Simulation summary

SrH2Cl2 (C2/m) by r²SCAN+rVV10 -> formation energy per atom -1.7 eV/atom
Na5PuO6 (No. 12) by DFT (r2SCAN) -> elastic modulus c11 114 GPa, elastic modulus c12 37.1 GPa, elastic modulus c13 29.5 GPa, elastic modulus c22 123 GPa, elastic modulus c23 26.1 GPa, elastic modulus c33 122 GPa
BiGaTe3 (No. 11) by r²SCAN+rVV10 -> closest Ga–Te contact distance 2.54 Å, closest Bi–Te contact distance 3.03 Å
V2WMo2 (C2/m) by DFT (r2SCAN) -> average volume of vanadium atoms by Bader partitioning 10.9 Å³, average volume of tungsten atoms by Bader partitioning 17.9 Å³, average volume of molybdenum atoms by Bader partitioning 16.8 Å³
Y3Sc2In3 (Immm) by DFT (r2SCAN) -> Re(ε) at 633 nm 0.11, imaginary part of the dielectric function at 633 nm 22
calcium monosilicide (No. 63) by DFT (r2SCAN) -> formation energy per atom -0.6 eV/atom
Y3Rh2Ge3 (No. 63) by DFT (r2SCAN) -> average interband dielectric loss factor ε″ over the 800–2500 nm band 27
V5O12 (No. 1) by r²SCAN+U -> formation energy per atom -2.3 eV/atom
Ba2As2Se5 (No. 4) by r²SCAN+rVV10 -> formation energy per atom -1.2 eV/atom
La5PdGa4 (No. 123) by DFT (r2SCAN) -> density of states at the Fermi level 0.45 per eV per atom
CaPd6Sn4 (P-6m2) by DFT (r2SCAN) -> plasma frequency 3.67 eV, square root of the mean-square Fermi velocity 5.70 ×10⁵ m/s, λ × ρ0 22.4 ×10⁻¹⁶ Ω m², lowest plasma frequency ωp 3.38 eV, largest intraband plasma frequency 4.18 eV, resistivity scaling figure of merit ρλ for the best axis 17.3 ×10⁻¹⁶ Ω m²
La2ZnGa10 (I4/mmm) by DFT (r2SCAN) -> electric field gradient (EFG) Vzz at lanthanum nuclei 0.62 ×10²¹ V/m², EFG asymmetry parameter η at the La site 0.00, La quadrupolar coupling constant CQ (absolute value) 3.11 MHz, highest NQR transition frequency for La 0.667 MHz, electric field gradient (EFG) Vzz at zinc nuclei -0.40 ×10²¹ V/m², EFG asymmetry parameter η at the Zn site 0.00